First-principles data

HSE06 hybrid DFT gives substitutional cobalt on the bismuth site in rhombohedral Bi2Se3 (1-in-14 replacement) a calculated largest energy gap near the Fermi level of 1.104 eV and a calculated E_LUMO − E_HOMO of 1.104 eV. In experiments on undoped Bi2Se3 (tetradymite, R-3m), the band gap is 0.27 eV (298 K). HSE06 hybrid DFT predicts that the (010) surface of La2NiGaSi2 (Imm2) (8.4 Å film) (remark: doubtful: it includes the strain energy of another functional's geometry) has a surface formation energy of 1.37 J/m^2. r2SCAN meta-GGA predicts that the (10-10) facet of AlYSi (P-62m, hexagonal) (slab thickness = 12.1 Å) has a surface formation energy of 1.25 J/m^2. EAM (force field) gives the (110) surface of Ru (Fm-3m) (4.0 Å film) a surface formation energy of 2.90 J/m^2. DFT-LDA predicts that the (100) facet of AlNaSe2 (I4/mcm, tetragonal) (slab thickness = 15.1 Å) (remark: doubtful: it includes the strain energy of another functional's geometry) has a surface formation energy of 0.32 J/m^2. rVV10 predicts that a two-dimensional crystal of InAuTe2 (Pccm, orthorhombic) (2L) has a calculated smallest direct gap of 1.164 eV. r2SCAN meta-GGA gives the (010) facet of SnZnBa2 (P2_1/m, monoclinic) (slab thickness = 7.2 Å) an electron affinity (EA) of 2.71 eV. DFT-LDA gives the (100) facet of SrRbSb (P4/nmm, tetragonal) (slab thickness = 8.4 Å) (remark: doubtful: it includes the strain energy of another functional's geometry) a surface formation energy of 0.43 J/m^2.